Relaxed structures from a DFT study of Sn on Zn's site in MgZn3Se4 (P-43m)

They can include metastable forms and reference structures, such as a clean host or a free molecule. Learned potentials proposed many of the starting structures, and made any amorphous part.

A periodic cell (Mg6Se24SnZn17, charge +2), relaxed in r2SCAN with forces of up to 0.17 eV/Å left:
48
Lattice="-5.7376 -5.7376 5.7376 -5.7376 5.7376 5.7376 -5.7376 0 -11.4751" pbc="T T T"
Se -7.265 1.427 -7.16
Zn -8.542 -2.789 -5.807
Mg -5.679 -0.045 -5.683
Zn -8.674 2.947 -5.669
Se -9.949 -4.313 -4.315
Se -7.204 -1.479 -4.257
Se -10.014 1.466 -4.267
Sn -11.475 -2.861 -2.869
Zn -2.87 -0.013 -2.871
Zn -8.529 0.071 -2.93
Zn -11.476 2.87 -2.87
Zn -5.73 2.863 -2.84
Se -7.203 -4.265 -1.47
Se -4.265 -1.461 -1.468
Se -12.94 1.468 -1.471
Se -7.208 1.475 -1.457
Se -10.015 4.247 -1.464
Se -9.95 -1.425 -1.421
Mg -5.736 -0.006 -0.008
Zn -8.601 2.863 0.019
Zn -8.538 -2.948 0.083
Mg -11.512 0.056 0.063
Se -10.017 -4.263 1.488
Se -12.936 -1.474 1.481
Se -7.209 -1.455 1.47
Se -9.998 1.474 1.478
Se -4.272 1.475 1.468
Se -7.214 4.273 1.469
Zn -5.749 -2.874 2.839
Zn -2.933 -0.077 2.776
Zn -8.608 -0.001 2.87
Zn -11.446 2.864 2.887
Zn -5.766 2.866 2.851
Zn -14.283 -0.077 2.962
Se -7.197 -4.266 4.248
Se -10.008 -1.456 4.269
Se -4.281 -1.473 4.258
Se -7.216 1.475 4.259
Se -4.273 4.261 4.259
Zn -8.673 -2.949 5.65
Mg -11.482 -0.007 5.748
Mg -5.707 0.054 5.677
Zn -8.616 2.863 5.716
Mg -5.799 5.692 5.687
Se -7.267 -1.424 7.164
Se -10.009 1.477 7.194
Se -7.203 4.246 7.202
Zn -8.688 0.073 8.667

A periodic cell (Mg6Se24SnZn17), relaxed in r2SCAN:
48
Lattice="-5.7376 -5.7376 5.7376 -5.7376 5.7376 5.7376 -5.7376 0 -11.4751" pbc="T T T"
Se -10.044 -1.529 -7.161
Se -7.417 1.232 -7.018
Zn -8.545 -2.887 -5.768
Mg -5.722 -0.065 -5.677
Zn -8.68 2.852 -5.704
Se -9.822 -4.49 -4.444
Se -7.21 -1.501 -4.23
Se -10.035 1.457 -4.224
Zn -2.873 -0.03 -2.873
Zn -8.524 0.065 -2.863
Zn -11.479 2.88 -2.866
Zn -5.735 -2.869 -2.823
Sn -11.476 -2.844 -2.846
Se -7.205 -4.283 -1.457
Se -12.923 1.456 -1.51
Se -7.148 1.531 -1.475
Se -10.001 4.27 -1.472
Se -4.278 -1.455 -1.447
Se -9.768 -1.239 -1.228
Mg -5.759 0.006 0
Zn -8.6 2.874 -0.01
Zn -8.518 -2.873 0.072
Mg -11.483 0.076 0.061
Se -12.914 -1.522 1.422
Se -7.201 4.281 1.447
Se -9.976 -4.287 1.453
Se -1.478 -1.469 1.472
Se -7.167 -1.445 1.533
Se -9.998 1.525 1.497
Se -4.273 1.454 1.453
Zn -11.437 -2.874 2.816
Zn -5.738 2.867 2.821
Zn -5.773 -2.885 2.915
Zn -14.261 -0.082 2.876
Zn -2.962 -0.087 2.858
Zn -8.604 0.031 2.866
Se -10.043 -1.439 4.203
Se -7.211 1.522 4.24
Se -4.27 4.24 4.232
Se -7.242 -4.291 4.275
Zn -8.695 -2.875 5.659
Mg -11.461 0.005 5.735
Mg -5.733 0.069 5.679
Zn -8.612 2.874 5.742
Mg -5.76 5.675 5.678
Se -7.426 -1.267 6.98
Se -10.057 1.522 7.206
Zn -8.684 0.057 8.596

A periodic cell (Mg6Se24SnZn17, charge -2), relaxed in r2SCAN with forces of up to 0.10 eV/Å left:
48
Lattice="-5.7376 -5.7376 5.7376 -5.7376 5.7376 5.7376 -5.7376 0 -11.4751" pbc="T T T"
Mg -5.757 0.007 -11.401
Se -7.516 1.248 -7.186
Se -10.041 -1.532 -7.084
Mg -5.608 0.19 -5.888
Zn -8.691 2.826 -5.797
Zn -8.492 -2.867 -5.725
Se -7.077 -1.395 -4.367
Se -9.889 -4.312 -4.322
Se -10.065 1.463 -4.283
Se -4.198 1.396 -4.131
Zn -8.443 0.147 -2.986
Zn -5.722 -2.821 -2.898
Zn -11.487 2.869 -2.859
Zn -2.897 -0.073 -2.729
Sn -11.123 -2.832 -2.242
Se -7.084 1.696 -1.569
Se -9.956 4.287 -1.565
Se -12.9 1.424 -1.493
Se -4.366 -1.47 -1.359
Se -9.091 -0.987 -0.993
Zn -9.23 -3.542 -0.641
Mg -11.243 0 -0.15
Mg -6.082 -0.079 -0.007
Zn -8.596 2.896 -0.045
Se -12.834 -1.515 1.228
Se -4.454 1.413 1.396
Se -1.525 -1.466 1.508
Se -9.97 1.544 1.483
Se -7.239 4.293 1.505
Se -7.203 -1.547 1.678
Zn -14.193 -0.087 2.715
Zn -11.359 -2.75 2.758
Zn -3.122 -0.089 2.801
Zn -8.533 0.032 2.878
Zn -5.759 2.87 2.866
Zn -5.805 -2.864 3.038
Se -10.047 -1.359 4.242
Se -12.849 1.37 4.156
Se -7.232 1.549 4.319
Se -4.322 4.301 4.268
Se -7.271 -4.316 4.392
Zn -8.781 -2.862 5.699
Mg -11.488 0.025 5.794
Mg -5.851 -0.033 5.762
Zn -8.682 2.866 5.801
Se -7.432 -1.45 7.066
Se -10.085 1.513 7.294
Zn -8.633 -0.009 8.548

A periodic cell (Mg6Se24SnZn17, charge -4), relaxed in r2SCAN with forces of up to 0.14 eV/Å left:
48
Lattice="-5.7376 -5.7376 5.7376 -5.7376 5.7376 5.7376 -5.7376 0 -11.4751" pbc="T T T"
Se -7.355 1.188 -7.342
Se -10.039 -1.55 -7.02
Mg -5.843 0.033 -5.763
Zn -8.543 -2.986 -5.685
Mg -11.449 5.551 -5.74
Mg -11.463 -0.034 -5.499
Se -9.965 -4.459 -4.418
Se -4.304 1.424 -4.253
Se -9.964 1.62 -4.342
Se -7.242 -1.477 -4.231
Zn -8.883 -0.024 -2.937
Zn -11.441 2.831 -2.9
Zn -5.807 -2.85 -2.811
Zn -2.993 -0.041 -2.806
Sn -10.892 -2.1 -2.476
Se -7.133 1.683 -1.588
Se -15.653 -1.537 -1.512
Se -12.906 1.458 -1.505
Se -10.032 4.279 -1.436
Se -4.421 -1.44 -1.349
Zn -13.122 -2.192 -0.999
Zn -9.435 -3.338 -0.762
Se -8.979 -0.812 -0.645
Mg -11.343 -0.046 -0.066
Mg -6.235 -0.115 -0.001
Zn -8.602 2.858 -0.023
Se -12.887 -1.433 1.415
Se -4.513 1.321 1.399
Se -1.562 -1.518 1.491
Se -10.021 1.568 1.574
Se -7.258 4.258 1.559
Se -7.188 -1.55 1.844
Zn -11.403 -2.731 2.793
Zn -14.343 -0.063 2.798
Zn -3.107 -0.105 2.865
Zn -5.706 2.837 2.906
Zn -8.552 0.064 2.97
Zn -5.8 -2.905 3.157
Se -10.066 -1.374 4.307
Se -12.977 1.398 4.262
Se -7.305 -4.418 4.404
Se -7.185 1.513 4.4
Zn -8.833 -2.966 5.726
Mg -11.563 0.015 5.817
Zn -8.698 2.866 5.778
Se -7.492 -1.485 7.031
Se -10.13 1.525 7.28
Zn -8.66 0.007 8.538

A periodic cell (Mg6Se24SnZn17, charge -3, atomic moments summing to 0.5 μB), relaxed in r2SCAN with forces of up to 0.12 eV/Å left:
48
Lattice="-5.7376 -5.7376 5.7376 -5.7376 5.7376 5.7376 -5.7376 0 -11.4751" pbc="T T T"
Se -7.481 1.359 -7.286
Se -9.988 -1.515 -7.075
Mg -5.631 0.284 -5.922
Zn -8.65 2.836 -5.782
Zn -8.482 -2.926 -5.714
Mg -11.454 5.693 -5.685
Se -9.893 -4.362 -4.39
Se -7.067 -1.374 -4.407
Se -10.054 1.459 -4.279
Zn -8.417 0.141 -2.985
Zn -11.491 2.871 -2.852
Zn -2.932 -0.078 -2.725
Sn -11.184 -2.461 -2.076
Se -7.059 1.768 -1.6
Se -12.869 1.41 -1.49
Se -9.998 4.301 -1.532
Se -4.408 -1.493 -1.367
Se -8.818 -0.941 -0.909
Zn -9.261 -3.453 -0.703
Mg -11.217 -0.176 -0.244
Mg -6.246 -0.151 -0.071
Zn -8.618 2.877 -0.059
Se -12.873 -1.478 1.286
Se -4.523 1.351 1.346
Se -9.996 1.482 1.443
Se -1.53 -1.479 1.498
Se -7.269 4.275 1.511
Se -9.918 -4.321 1.592
Se -7.163 -1.557 1.804
Zn -11.333 -2.698 2.727
Zn -14.262 -0.079 2.712
Zn -3.109 -0.055 2.784
Zn -5.758 2.841 2.841
Zn -11.474 2.893 2.793
Zn -8.549 0.04 2.906
Zn -5.758 -2.903 3.113
Se -12.876 1.375 4.149
Se -4.314 4.255 4.234
Se -10.047 -1.35 4.285
Se -7.226 1.538 4.345
Se -7.273 -4.358 4.411
Zn -8.805 -2.91 5.715
Mg -5.837 -0.07 5.788
Mg -11.532 0.034 5.802
Zn -8.699 2.866 5.803
Se -7.428 -1.508 7.079
Se -10.076 1.487 7.307
Zn -8.592 -0.034 8.569

A periodic cell (Mg6Se24SnZn17, charge -1, atomic moments summing to 0.5 μB), relaxed in r2SCAN:
48
Lattice="-5.7376 -5.7376 5.7376 -5.7376 5.7376 5.7376 -5.7376 0 -11.4751" pbc="T T T"
Se -7.617 1.21 -7.075
Zn -8.542 -2.812 -5.798
Mg -5.705 0.101 -5.85
Zn -8.732 2.881 -5.757
Se -9.794 -4.463 -4.515
Se -7.149 -1.422 -4.312
Se -10.081 1.486 -4.27
Zn -8.483 0.154 -2.983
Zn -11.5 2.877 -2.868
Zn -5.763 -2.827 -2.85
Zn -2.898 -0.033 -2.849
Sn -10.973 -3.278 -2.268
Se -7.216 -4.277 -1.503
Se -12.956 1.477 -1.526
Se -7.12 1.594 -1.524
Se -9.995 4.263 -1.512
Se -4.303 -1.463 -1.434
Se -9.618 -1.014 -1.201
Zn -8.598 -2.875 -0.002
Mg -5.831 0.001 -0.027
Mg -0.06 -0.025 -0.03
Mg -11.485 0.112 0.015
Zn -8.62 2.862 -0.032
Se -12.885 -1.528 1.365
Se -4.349 1.469 1.406
Se -9.976 -4.279 1.483
Se -7.176 -1.491 1.525
Se -1.522 -1.463 1.476
Se -10.009 1.543 1.518
Se -7.235 4.273 1.457
Zn -11.381 -2.806 2.825
Zn -14.272 -0.084 2.8
Zn -3.093 -0.101 2.802
Zn -5.759 2.858 2.845
Zn -5.785 -2.93 2.915
Zn -8.584 0.025 2.851
Se -4.329 4.282 4.22
Se -7.279 -4.289 4.292
Se -4.377 -1.538 4.303
Se -9.999 -1.402 4.254
Se -7.211 1.483 4.278
Mg -11.501 0.013 5.73
Zn -8.632 2.858 5.741
Zn -8.626 -2.806 5.753
Mg -5.827 -0.047 5.787
Se -7.243 -1.52 7.237
Se -10.046 1.475 7.205
Zn -8.614 -0.034 8.531

A periodic cell (Mg6Se24SnZn17, charge +1, atomic moments summing to 0.7 μB), relaxed in r2SCAN:
48
Lattice="-5.7376 -5.7376 5.7376 -5.7376 5.7376 5.7376 -5.7376 0 -11.4751" pbc="T T T"
Se -7.354 1.32 -7.075
Zn -8.548 -2.845 -5.789
Mg -5.7 -0.055 -5.679
Zn -8.674 2.893 -5.685
Se -9.865 -4.418 -4.398
Se -7.209 -1.491 -4.246
Se -10.028 1.461 -4.243
Sn -11.476 -2.868 -2.866
Zn -2.87 -0.028 -2.87
Zn -8.531 0.064 -2.892
Zn -11.477 2.881 -2.869
Se -7.2 -4.271 -1.47
Se -4.275 -1.459 -1.456
Se -12.927 1.462 -1.492
Se -7.176 1.5 -1.465
Se -10.006 4.263 -1.469
Se -9.856 -1.334 -1.325
Mg -5.741 0.005 -0.001
Zn -8.596 2.873 0
Zn -8.527 -2.908 0.07
Mg -11.492 0.066 0.059
Se -12.919 -1.497 1.449
Se -9.99 -4.278 1.471
Se -7.185 -1.448 1.496
Se -9.991 1.499 1.483
Se -4.275 1.47 1.468
Se -7.202 4.278 1.457
Zn -2.947 -0.073 2.828
Zn -5.757 2.866 2.844
Zn -11.451 -2.878 2.853
Zn -5.763 -2.88 2.879
Zn -14.272 -0.074 2.91
Zn -8.607 0.012 2.867
Zn -11.457 2.866 2.894
Se -10.029 -1.447 4.239
Se -4.272 4.249 4.248
Se -7.224 -4.278 4.263
Se -4.299 -1.496 4.289
Se -7.223 1.498 4.254
Zn -8.684 -2.904 5.663
Mg -11.473 0.003 5.739
Mg -5.726 0.065 5.681
Zn -8.619 2.873 5.737
Mg -5.782 5.684 5.681
Se -7.357 -1.337 7.067
Se -10.036 1.497 7.202
Se -7.212 4.263 7.208
Zn -8.682 0.061 8.631

A periodic cell (Mg6Se24SnZn17), relaxed in r2SCAN with forces of up to 0.15 eV/Å left:
48
Lattice="-5.7376 -5.7376 5.7376 -5.7376 5.7376 5.7376 -5.7376 0 -11.4751" pbc="T T T"
Se -7.173 -1.42 -9.981
Zn -8.642 -0.05 -8.553
Se -10.029 -1.507 -7.152
Se -7.371 1.224 -6.9
Zn -8.494 -2.847 -5.757
Zn -8.639 2.883 -5.658
Mg -5.647 -0.074 -5.626
Se -9.666 -4.511 -4.42
Se -7.166 -1.498 -4.198
Se -10.017 1.487 -4.203
Sn -11.662 -2.989 -3.053
Zn -8.577 0.001 -2.855
Zn -5.696 2.809 -2.882
Zn -11.446 2.923 -2.85
Zn -2.798 -0.009 -2.831
Se -15.689 -1.489 -1.497
Se -4.231 -1.449 -1.454
Se -12.878 1.496 -1.495
Se -7.174 1.461 -1.454
Se -9.944 4.281 -1.451
Se -7.144 -4.275 -1.421
Se -9.956 -1.469 -1.441
Zn -8.559 -2.869 0.022
Mg -17.136 -0.035 -0.023
Mg -11.446 0.008 -0.005
Mg -5.693 0.014 0.022
Zn -8.566 2.871 0.01
Se -9.921 -4.286 1.496
Se -12.845 -1.536 1.452
Se -7.201 -1.423 1.486
Se -9.994 1.491 1.461
Se -4.202 1.484 1.476
Se -7.164 4.299 1.451
Zn -5.695 2.901 2.815
Zn -5.794 -2.833 2.906
Zn -14.156 -0.104 2.926
Zn -8.597 0.043 2.869
Zn -11.433 2.854 2.917
Se -10.036 -1.447 4.203
Se -7.189 1.564 4.208
Se -7.182 -4.256 4.334
Zn -8.643 -2.797 5.688
Mg -5.696 0.137 5.661
Mg -11.391 0.022 5.769
Zn -8.56 2.907 5.756
Se -7.466 -1.075 6.94
Se -10.04 1.594 7.23
Zn -8.678 0.136 8.64

A periodic cell (Mg6Se24SnZn17), relaxed in r2SCAN with forces of up to 0.15 eV/Å left:
48
Lattice="-5.7376 -5.7376 5.7376 -5.7376 5.7376 5.7376 -5.7376 0 -11.4751" pbc="T T T"
Se -10.027 -1.548 -7.135
Se -7.368 1.246 -7.047
Zn -8.534 -2.916 -5.752
Mg -5.732 -0.096 -5.654
Zn -8.652 2.818 -5.689
Se -9.81 -4.569 -4.48
Se -7.227 -1.52 -4.199
Se -10.027 1.429 -4.217
Se -4.247 1.414 -4.249
Se -12.966 4.23 -4.243
Sn -11.373 -2.875 -2.866
Zn -11.466 2.863 -2.859
Zn -5.775 -2.896 -2.781
Zn -2.891 -0.058 -2.837
Zn -8.537 0.069 -2.823
Se -12.898 1.433 -1.491
Se -7.227 -4.332 -1.425
Se -4.297 -1.494 -1.417
Se -7.149 1.514 -1.43
Se -10.008 4.24 -1.447
Se -9.74 -1.249 -1.167
Mg -5.787 -0.054 0.031
Zn -8.627 2.832 0.029
Zn -8.518 -2.907 0.117
Mg -11.478 0.029 0.088
Se -12.899 -1.568 1.456
Se -4.287 1.405 1.459
Se -10.031 1.497 1.541
Se -7.223 4.237 1.491
Se -7.177 -1.487 1.593
Zn -5.744 2.813 2.838
Zn -11.423 -2.902 2.868
Zn -14.274 -0.121 2.885
Zn -2.96 -0.091 2.874
Zn -8.62 0.016 2.896
Zn -5.763 -2.913 2.96
Se -10.044 -1.464 4.245
Se -4.253 4.182 4.226
Se -7.237 -4.333 4.308
Se -7.213 1.483 4.276
Zn -8.7 -2.92 5.679
Mg -5.744 0.014 5.719
Mg -5.756 5.59 5.672
Mg -11.49 -0.044 5.773
Zn -8.631 2.833 5.77
Se -7.429 -1.331 7.041
Se -10.075 1.485 7.234
Zn -8.681 0.053 8.629

A periodic cell (Mg6Se24SnZn17, charge -2), relaxed in r2SCAN:
48
Lattice="-5.7376 -5.7376 5.7376 -5.7376 5.7376 5.7376 -5.7376 0 -11.4751" pbc="T T T"
Mg -5.769 -0.038 -11.387
Se -7.394 1.329 -7.291
Se -9.977 -1.62 -7.092
Zn -8.539 2.904 -5.865
Zn -8.46 -3.062 -5.767
Mg -5.825 0.051 -5.821
Mg -11.386 -0.092 -5.57
Se -7.11 -1.573 -4.37
Se -9.967 1.645 -4.354
Se -9.975 -4.303 -4.264
Zn -9.212 -0.603 -3.508
Zn -11.445 2.898 -2.895
Sn -11.159 -2.146 -2.769
Zn -2.979 -0.022 -2.833
Se -12.803 1.328 -1.557
Se -7.157 1.726 -1.594
Se -10.011 4.317 -1.473
Se -4.375 -1.441 -1.39
Se -8.979 -0.898 -0.982
Mg -11.188 -0.079 -0.079
Mg -6.167 -0.035 -0.11
Zn -8.549 2.901 -0.036
Zn -8.509 -2.938 0.154
Se -12.873 -1.379 1.316
Se -4.495 1.346 1.425
Se -10.058 -4.277 1.458
Se -1.547 -1.485 1.512
Se -9.939 1.521 1.527
Se -7.245 4.299 1.539
Se -7.121 -1.561 1.725
Zn -11.456 -2.711 2.815
Zn -14.304 -0.047 2.824
Zn -3.074 -0.086 2.885
Zn -8.536 0.04 2.928
Zn -11.458 2.85 2.901
Zn -5.764 2.848 2.895
Zn -5.738 -2.962 3.068
Se -10.012 -1.4 4.249
Se -12.93 1.423 4.286
Se -7.293 -4.364 4.351
Se -7.158 1.466 4.374
Zn -8.84 -3.009 5.704
Zn -8.642 2.875 5.745
Mg -11.491 -0.027 5.778
Se -7.503 -1.451 6.994
Se -10.065 1.498 7.233
Zn -8.652 -0.003 8.551
Se -10.045 -1.42 9.984

A periodic cell (Mg6Se24SnZn17, charge -1, atomic moments summing to 0.5 μB), relaxed in r2SCAN:
48
Lattice="-5.7376 -5.7376 5.7376 -5.7376 5.7376 5.7376 -5.7376 0 -11.4751" pbc="T T T"
Zn -8.65 -0.047 -8.546
Se -7.25 1.433 -7.267
Se -9.992 -1.532 -7.129
Zn -8.527 -2.948 -5.75
Mg -5.804 0.009 -5.799
Zn -8.606 2.816 -5.826
Mg -11.474 -0.076 -5.653
Se -9.874 -4.438 -4.365
Se -7.174 -1.499 -4.27
Se -4.273 1.403 -4.287
Se -9.998 1.499 -4.287
Sn -11.085 -2.181 -3.184
Zn -2.9 -0.05 -2.857
Zn -8.576 0.011 -2.925
Zn -11.46 2.867 -2.89
Zn -5.729 -2.862 -2.827
Se -12.898 1.399 -1.531
Se -7.152 1.529 -1.519
Se -10.014 4.248 -1.458
Se -4.288 -1.474 -1.417
Se -9.547 -1.16 -1.023
Mg -5.837 -0.03 0.002
Zn -8.595 2.847 -0.022
Zn -8.472 -2.969 0.142
Mg -11.449 0.035 0.061
Se -12.946 -1.506 1.392
Se -1.507 -1.497 1.497
Se -4.346 1.392 1.479
Se -9.99 1.522 1.527
Se -7.22 4.26 1.464
Se -7.162 -1.484 1.612
Zn -11.477 -2.862 2.768
Zn -14.307 -0.096 2.872
Zn -8.603 0.02 2.911
Zn -5.769 2.845 2.857
Zn -5.758 -2.867 2.998
Se -10.091 -1.47 4.173
Se -7.259 -4.321 4.302
Se -12.931 1.425 4.271
Se -7.186 1.471 4.304
Se -4.329 4.248 4.261
Zn -8.814 -2.975 5.645
Mg -11.455 -0.026 5.75
Zn -8.62 2.836 5.767
Mg -5.779 5.685 5.763
Se -7.677 -1.277 6.899
Se -10.108 1.532 7.238
Zn -8.742 0.022 8.614

A periodic cell (Mg12Se48SnZn35, charge +2), relaxed in r2SCAN:
96
Lattice="5.7376 11.4751 5.7376 5.7376 5.7376 -11.4751 -5.7376 11.4751 -5.7376" pbc="T T T"
Zn 2.949 17.134 -14.255
Se 4.254 12.954 -12.955
Se 1.464 15.725 -12.941
Se 4.276 24.424 -12.931
Zn 2.886 14.35 -11.458
Mg 0.057 17.15 -11.406
Zn 2.942 20 -11.382
Se 4.204 10.061 -10.068
Se 1.461 12.946 -10.015
Se 7.201 12.967 -10.006
Se -1.484 15.738 -9.997
Se 4.276 15.751 -10.006
Se 1.464 18.677 -9.979
Se 4.273 21.495 -10.001
Sn 5.738 8.616 -8.604
Zn -0.002 14.344 -8.597
Zn 5.743 14.376 -8.597
Zn 2.885 17.2 -8.59
Zn 0.008 20.087 -8.567
Zn 5.73 20.066 -8.607
Zn 2.86 22.949 -8.593
Zn 5.733 25.787 -8.604
Zn 2.802 11.564 -8.525
Se 4.21 7.148 -7.156
Se 1.46 10.004 -7.213
Se -1.471 12.932 -7.21
Se 4.277 12.969 -7.199
Se 1.467 15.739 -7.209
Se 7.21 15.758 -7.203
Se 4.268 18.683 -7.204
Se 1.473 21.485 -7.196
Se 7.199 21.49 -7.214
Se 4.264 24.416 -7.202
Se 7.27 10.064 -7.145
Zn 8.588 14.343 -5.75
Zn -2.794 14.432 -5.822
Zn 8.524 19.995 -5.826
Zn 2.8 8.69 -5.654
Mg 0 11.482 -5.729
Mg 5.684 11.542 -5.667
Zn 2.856 14.361 -5.721
Mg 0.017 17.218 -5.742
Mg 5.721 17.208 -5.741
Zn 2.864 20.074 -5.735
Mg 5.723 22.943 -5.737
Zn 2.864 25.805 -5.734
Se 1.462 7.202 -4.27
Se -1.471 10.002 -4.279
Se -4.207 12.893 -4.32
Se 1.473 12.939 -4.269
Se 7.217 12.955 -4.258
Se -1.456 15.741 -4.263
Se 4.27 15.744 -4.266
Se 10.015 15.723 -4.275
Se 1.469 18.681 -4.269
Se 7.192 18.686 -4.263
Se 4.262 21.482 -4.27
Se 4.278 10.007 -4.246
Zn 8.529 17.119 -2.956
Zn 2.886 5.759 -2.864
Zn 0.005 8.617 -2.863
Zn 2.867 11.487 -2.85
Zn 0.038 14.348 -2.862
Zn 5.72 14.341 -2.865
Zn 2.863 17.209 -2.878
Zn -2.793 17.303 -2.947
Zn 0.002 20.076 -2.885
Zn 5.699 20.081 -2.868
Zn 2.857 22.944 -2.881
Se 1.462 4.278 -1.49
Se 4.271 7.209 -1.456
Se 1.471 10.008 -1.471
Se 4.274 12.941 -1.464
Se -1.452 12.95 -1.465
Se 1.479 15.746 -1.467
Se 7.202 15.74 -1.459
Se 4.263 18.676 -1.47
Se 1.476 21.473 -1.475
Mg 0.053 5.809 -0.063
Zn 2.88 8.627 -0.004
Mg 0.021 11.471 0.008
Mg 5.737 11.473 0.004
Zn 2.869 14.335 -0.008
Mg 0.016 17.208 -0.002
Mg 5.725 17.212 -0.005
Zn 2.862 20.065 -0.008
Se 4.271 10.007 1.472
Se 7.204 12.945 1.47
Se 1.469 12.952 1.469
Se 4.267 15.741 1.46
Se 1.471 18.68 1.47
Zn 2.859 11.47 2.846
Zn 5.733 14.346 2.839
Zn 2.873 17.204 2.851
Se 4.272 12.942 4.248
Mg 5.684 11.415 5.671

A periodic cell (Mg12Se48SnZn35), relaxed in r2SCAN:
96
Lattice="5.7376 11.4751 5.7376 5.7376 5.7376 -11.4751 -5.7376 11.4751 -5.7376" pbc="T T T"
Se 4.244 12.971 -12.963
Se 1.463 15.752 -12.953
Se 4.266 18.674 -12.936
Zn 2.857 14.349 -11.48
Mg 5.742 17.208 -11.465
Mg 0 17.148 -11.41
Zn 2.943 20.089 -11.4
Se 4.058 10.209 -10.204
Se 1.425 12.992 -10.023
Se -1.503 15.719 -9.965
Se 4.267 15.734 -10.008
Se 1.472 18.683 -10.009
Se 7.207 18.676 -10
Se 4.315 21.499 -9.957
Sn 5.744 8.61 -8.581
Zn 2.793 11.541 -8.608
Zn 5.731 14.333 -8.604
Zn -0.005 14.363 -8.598
Zn 2.869 17.205 -8.611
Zn 0 20.076 -8.605
Zn 5.739 20.065 -8.595
Zn 2.875 22.963 -8.593
Zn 5.73 25.819 -8.611
Se 1.475 9.993 -7.212
Se -1.42 12.92 -7.243
Se 4.263 12.934 -7.202
Se 1.473 15.745 -7.205
Se 7.203 15.735 -7.208
Se 4.271 18.666 -7.208
Se 10.002 18.673 -7.203
Se 1.474 21.478 -7.213
Se 7.17 21.489 -7.239
Se 4.266 24.437 -7.194
Se 4.04 6.993 -6.991
Se 7.444 10.242 -6.991
Zn -2.796 14.332 -5.797
Zn 2.878 20.076 -5.752
Zn 8.54 20.072 -5.798
Mg -0.016 5.736 -5.722
Zn -2.857 8.601 -5.746
Zn 2.789 8.596 -5.661
Mg 0.014 11.465 -5.746
Mg 5.734 11.535 -5.665
Zn 2.861 14.339 -5.735
Zn 8.606 14.348 -5.735
Mg 0.001 17.203 -5.738
Mg 5.731 17.197 -5.735
Mg 5.736 22.955 -5.743
Se -4.061 12.742 -4.469
Se -1.416 9.968 -4.288
Se 4.261 9.996 -4.269
Se 1.467 12.935 -4.268
Se -1.47 15.744 -4.267
Se 4.26 15.735 -4.268
Se 10 15.756 -4.262
Se 1.481 18.668 -4.293
Se 7.206 18.668 -4.274
Se 4.282 21.472 -4.284
Se 1.424 7.179 -4.21
Se 7.213 12.986 -4.223
Zn -2.799 11.399 -2.872
Zn 2.859 11.46 -2.865
Zn -0.003 14.332 -2.869
Zn 8.525 17.135 -2.861
Zn 2.861 17.204 -2.871
Zn -2.773 17.303 -2.86
Zn 0.045 20.097 -2.91
Zn 5.737 20.07 -2.877
Zn 2.887 22.949 -2.891
Zn 2.856 5.726 -2.849
Zn 0 8.608 -2.849
Zn 5.697 14.333 -2.847
Se 1.465 4.248 -1.453
Se 4.269 7.2 -1.465
Se 1.467 10.001 -1.458
Se 4.245 12.925 -1.459
Se 1.459 15.742 -1.471
Se 4.271 18.667 -1.476
Se -1.396 18.752 -1.457
Se 1.511 21.462 -1.513
Se 7.14 15.702 -1.443
Mg 0.008 5.793 -0.055
Mg 0.001 22.883 -0.065
Zn 2.873 8.603 -0.002
Mg 5.739 11.471 -0.008
Zn 2.855 14.342 0
Zn 8.588 14.34 0.012
Mg 0.007 17.218 0.004
Se 1.476 7.202 1.474
Se 4.275 10.006 1.461
Se 7.197 12.933 1.473
Se 4.256 15.734 1.474
Se 1.474 18.694 1.465
Zn 2.871 11.463 2.865
Zn 5.731 14.337 2.869
Zn 2.863 17.213 2.86
